Computed values

NiIr₃Si₂ (space group P4̄m2) was studied in r2SCAN, where its E_f equals -0.54 eV/atom.

Y3AsS2 (space group P-3m1) was studied in r2SCAN, where its E_f equals -2.13 eV/atom.

Within HSE06, Ba₁₅SrCu₃₂O₃₂ (space group I4̄m2) is found to have an E_f of -1.43 eV/atom.

spinel CuRh₂S₄ was studied in r2SCAN, where its E_f equals -0.58 eV/atom.

Within HSE06, ordered ZnSe₀.₂₅S₀.₇₅ (space group I4̄2m) is found to have an E_f of -0.94 eV/atom.

MgRuO₄ (space group P2/c) was studied in r2SCAN, where its E_f equals -1.60 eV/atom.

CaGeI₄ (space group C2/m) was studied in r2SCAN+rVV10, where its E_f equals -1.07 eV/atom.

Within r2SCAN+rVV10, Pr2MnN3 (space group Immm) is found to have an E_f of -1.31 eV/atom.

Within r2SCAN+U, LaWBO₆ (space group P2₁) is found to have an E_f of -2.90 eV/atom.

Ca₄N₂HI (space group R3̄m) was studied in r2SCAN+rVV10, where its E_f equals -1.19 eV/atom.

Zn3In2Se6 (space group R3) was studied in HSE06, where its E_f equals -0.77 eV/atom.

Within r2SCAN+rVV10, argyrodite Ag₉GaSe₆ (space group P2₁3) is found to have an E_f of -0.22 eV/atom. Experimentally, Ag9GaSe6 (phase not stated) has a formation enthalpy of -413.1 kJ/mol (298 K, EMF).

HoPdGa₄ (space group Cmcm) was studied in BEEF-vdW, where its E_f equals -0.53 eV/atom.

Ti₂TaC₃ (space group Pnma) was studied in r2SCAN, where its E_f equals -0.95 eV/atom.

Within r2SCAN+rVV10, CdS (space group P63mc) is found to have an E_f of -0.78 eV/atom. Experimentally, CdS (greenockite, P63mc) has a formation enthalpy of -161.9 kJ/mol, or -0.839 eV/atom (298.15 K).

Zn6VO4(PO4)3 (space group P1) was studied in r2SCAN, where its E_f equals -2.13 eV/atom.